DFT results

| formula | case | method | remark | Gibbs free energy barrier at 80 °C (largest rise from the reactants or any preceding minimum) [kJ mol⁻¹] | common logarithm of the transition-state theory (TST) rate per bond per second in 1 molar etchant at 80 °C |
|---|---|---|---|---|---|
| Si(OH)F-Si + OH⁻ reaction in water (Si–Si cleavage, (100)-like edge of the H-capped Si10 cage) | plus 3 explicit H2O, etchant conc. 1 M, proceeding associatively | ωB97M-V/SMD//B3LYP-D4 | this method missed its lab check; the change with temperature is unreliable | 61.1 | 3.8 |